Calculated properties

1. VLiO₂ (space group C2/m), temperature: 600 K: r²SCAN+U phonon frequency below which 50% of the heat is carried 157 cm^-1, phonon frequency below which 90% of the heat is carried 440 cm^-1
2. MgCu₂SiTeSe₃ (space group Cm), positive charge carriers (holes): r²SCAN + SOC (remark: The undoped crystal's own electrons and holes change the coefficient by 10 μV/K or more up to 10¹⁸ per cm³ at 900 K, and the second set's often at heavier doping and lower temperature too. Those values hang on the gap, and on giving electrons and holes the same relaxation time. r2SCAN usually makes a gap too narrow. HSE06 gives these bands a gap of 1.70 eV) maximum S²σ/τ at 300 K 17 ×10¹⁰ W/(m K² s), maximum S²σ/τ at 600 K 44 ×10¹⁰ W/(m K² s), maximum S²σ/τ at 900 K 64 ×10¹⁰ W/(m K² s)
3. LaY2TaO7 (space group Cmcm): r²SCAN root-mean-square displacement of La along one axis at 0 K 0.033 Å, root-mean-square displacement of Y along one axis at 0 K 0.035 Å, root-mean-square displacement of Ta along one axis at 0 K 0.027 Å, root-mean-square displacement of O along one axis at 0 K 0.056 Å
4. Zn2SnO4 (space group P4122): r²SCAN root mean square atomic displacement (Zn, ∥ c, 298 K) 0.078 Å, rms thermal displacement of Zn atoms normal to the c axis at 298 K 0.078 Å, root mean square atomic displacement (Sn, ∥ c, 298 K) 0.062 Å, rms thermal displacement of Sn atoms normal to the c axis at 298 K 0.062 Å, root mean square atomic displacement (O, ∥ c, 298 K) 0.075 Å, rms thermal displacement of O atoms normal to the c axis at 298 K 0.075 Å
5. beta-tungsten(VI) chloride: r²SCAN+rVV10 calculated VBM–CBM gap 1.7 eV
6. La2(CN2)3 (space group C2/m): r²SCAN highest polar LO phonon frequency 2223 cm^-1
7. Sn₃Rh₉Y₃Si₂ (space group P6̄2m): HSE06 + SOC ratio of a-axis electrical conductivity to relaxation time at 300 K without doping 37 ×10¹⁸ per Ω m s, ratio of a-axis electrical conductivity to relaxation time at 600 K without doping 39 ×10¹⁸ per Ω m s, ratio of a-axis electrical conductivity to relaxation time at 900 K without doping 42 ×10¹⁸ per Ω m s, intrinsic electrical conductivity in the c direction divided by the relaxation time at 300 K 330 ×10¹⁸ per Ω m s, intrinsic electrical conductivity in the c direction divided by the relaxation time at 600 K 340 ×10¹⁸ per Ω m s, intrinsic electrical conductivity in the c direction divided by the relaxation time at 900 K 350 ×10¹⁸ per Ω m s
8. TiSnO4 (space group Cm): r²SCAN C46 36.1 GPa
9. InAgF₄ (space group P2₁/c): r²SCAN root-mean-square displacement of silver atoms along a at 298 K 0.227 Å, root-mean-square displacement of silver atoms along b at 298 K 0.209 Å, root mean square atomic displacement (Ag, ∥ c, 298 K) 0.169 Å, root-mean-square displacement of indium atoms along a at 298 K 0.122 Å, root-mean-square displacement of indium atoms along b at 298 K 0.099 Å, root mean square atomic displacement (In, ∥ c, 298 K) 0.101 Å
10. BaV2O6 (space group P-31m), holes: HSE06 + SOC Seebeck coefficient S at T = 600 K and doping concentration 1e+18 cm⁻³ 609 uV/K, Seebeck coefficient S at T = 600 K and doping concentration 1e+19 cm⁻³ 412 uV/K, Seebeck coefficient S at T = 600 K and doping concentration 1e+20 cm⁻³ 227 uV/K, Seebeck coefficient S at T = 600 K and doping concentration 1e+21 cm⁻³ 118 uV/K
11. Rb₂OHBr (space group P2₁/m), positive charge carriers (holes): r²SCAN + SOC (remark: The holes are so heavy that they may hop rather than move in bands, which the calculation assumes) Seebeck coefficient S at T = 600 K and doping concentration 1e+18 cm⁻³ 888 uV/K, Seebeck coefficient S at T = 600 K and doping concentration 1e+19 cm⁻³ 690 uV/K, Seebeck coefficient S at T = 600 K and doping concentration 1e+20 cm⁻³ 491 uV/K, Seebeck coefficient S at T = 600 K and doping concentration 1e+21 cm⁻³ 292 uV/K
12. ullmannite-type IrSbSe (space group P213), holes: HSE06 + SOC Seebeck coefficient S at T = 900 K and doping concentration 1e+18 cm⁻³ 696 uV/K, Seebeck coefficient S at T = 900 K and doping concentration 1e+19 cm⁻³ 498 uV/K, Seebeck coefficient S at T = 900 K and doping concentration 1e+20 cm⁻³ 304 uV/K, Seebeck coefficient S at T = 900 K and doping concentration 1e+21 cm⁻³ 132 uV/K
13. ordered MnGa₀.₅Al₀.₅ (space group Pmmm): r²SCAN dω_max/dP 5.8 cm-1/GPa, −∂ln ν/∂ln V for the topmost phonon mode 1.90, minimum phonon Gruneisen parameter with a low-frequency cutoff of 50 cm-1 1.53, elastic bulk modulus 100 GPa
14. Ca4SbPO (space group I4mm), at 300 K: r²SCAN phonon thermal conductivity in the a direction inside one 100 nm grain 2.2 W/(m·K), lattice contribution to the thermal conductivity along b within one grain of size 100 nm 2.2 W/(m·K), intragranular κ_lat along the c axis (grain size 100 nm) 1.5 W/(m·K)
15. ScZrN (space group P-6m2): r²SCAN ħω_ph at 50% of cumulative ρ(77 K) 8.8 meV
16. InAg₅F₈ (space group C2/m), electrons as charge carriers: HSE06 + SOC Seebeck coefficient S at T = 900 K and doping concentration 1e+18 cm⁻³ -545 uV/K, Seebeck coefficient S at T = 900 K and doping concentration 1e+19 cm⁻³ -348 uV/K, Seebeck coefficient S at T = 900 K and doping concentration 1e+20 cm⁻³ -164 uV/K
17. alpha-MnS (space group Fm-3m), at 300 K: r²SCAN (remark: These force constants put the top of the spectrum at 303 cm⁻¹, where frozen waves give 320, so the fit is doubtful) 100 × F_cubic/F_harmonic at classical thermal displacements 23, 100 × τ_4ph⁻¹/τ_total⁻¹ for heat-carrying modes 27, coherences' conductivity κ_C as a percentage of total lattice thermal conductivity 3
18. V₂Gd₅O₁₂ (space group C2): r²SCAN+U and HSE06 static ε_r 18
19. BeHgS₂ (space group Pna2₁), electrons as charge carriers: HSE06 + SOC Seebeck coefficient S at T = 600 K and doping concentration 1e+18 cm⁻³ -414 uV/K, Seebeck coefficient S at T = 600 K and doping concentration 1e+19 cm⁻³ -224 uV/K, Seebeck coefficient S at T = 600 K and doping concentration 1e+20 cm⁻³ -79 uV/K
20. WBa₂N₃ (space group P1̄): r²SCAN highest polar LO phonon frequency 882 cm^-1
21. LiPF6 (space group R-3): r²SCAN ε_inf 1.88, ionic dielectric constant ε_ion 3.13, refractive index n 1.37, optical birefringence 0.000, normal-incidence reflectivity from ε_∞ 0.025, high-frequency polarizability α_∞ 4.64 Å³ per formula unit
22. Al₃NaRb₂F₁₂ (space group P2₁/m): r²SCAN (remark: without LO-TO splitting) highest-frequency Γ mode without LO–TO splitting 731 cm^-1
23. VAg₃Te₄ (space group P4̄3m): r²SCAN+rVV10 root-mean-square displacement of Ag along one axis at 0 K 0.051 Å, root-mean-square displacement of V along one axis at 0 K 0.045 Å, root-mean-square displacement of Te along one axis at 0 K 0.044 Å
24. C₂H₅KN₃O₄PS (space group P1̄), positive charge carriers (holes): r²SCAN + SOC (remark: The holes are so heavy that they may hop rather than move in bands, which the calculation assumes) Seebeck coefficient S at T = 600 K and doping concentration 1e+18 cm⁻³ 794 uV/K, Seebeck coefficient S at T = 600 K and doping concentration 1e+19 cm⁻³ 596 uV/K, Seebeck coefficient S at T = 600 K and doping concentration 1e+20 cm⁻³ 397 uV/K, Seebeck coefficient S at T = 600 K and doping concentration 1e+21 cm⁻³ 194 uV/K